Computed values

Task: estimate the PBE0-D3(BJ)//ωB97X-D3(BJ) result for the gas-phase dissociative ionization e⁻ + Ir(thd)(CO) → Ir(CO)⁺ + thd + 2 e⁻ (thd: 2,2,6,6-tetramethyl-3,5-heptanedionato) (remark: not checked against measurements).
Answer: thermochemical threshold energy at 0 K 12.27 eV

Q: What does PBE0-D3(BJ)//ωB97X-D3(BJ) give for the gas-phase dissociative ionization e⁻ + EtCpH → C5H5⁺ (SMILES [C]1=CC=CC1) + C2H5 + 2 e⁻ (parent molecule: 1-ethylcyclopentadiene) (remark: a ground state's spin is unsure)?
A: The thermochemical threshold energy at 0 K is 12.81 eV.